At the Boltzmann equation in r2SCAN level, ZnInSbTe (Pca2₁, no. 29) (temperature: 300) shows an average κ_L at 300 K (BTE, r2SCAN) of 6.64 W/mK, a lowest directional κ_L at 300 K (r2SCAN, phonon BTE) of 6.41 W/mK, a ratio of maximum to minimum directional lattice thermal conductivity at 300 K from the Boltzmann transport equation with the r2SCAN functional of 1.10, a mean ratio of phonon line width to phonon frequency at 300 K (DFT-BTE, r2SCAN) of 1.10 % and a coherence fraction κ_C/(κ_P + κ_C) at 300 K from r2SCAN BTE calculations of 1.75 %.
According to Boltzmann equation in r2SCAN+rVV10, magnesium monoxide (temperature: 300) has an average κ_L at 300 K (BTE, r2SCAN) of 62.54 W/mK, a lattice thermal conductivity along the least conductive direction at 300 K (dispersion-corrected r2SCAN) of 62.5 W/mK, a ratio of maximum to minimum directional lattice thermal conductivity at 300 K from the Boltzmann transport equation with the r2SCAN functional of 1.00, a mean ratio of phonon line width to phonon frequency at 300 K (DFT-BTE, r2SCAN) of 0.66 % and a coherence fraction κ_C/(κ_P + κ_C) at 300 K from r2SCAN BTE calculations of 0.35 %. Measurements on it find a thermal conductivity of 37.7 W/(m K) (298 K).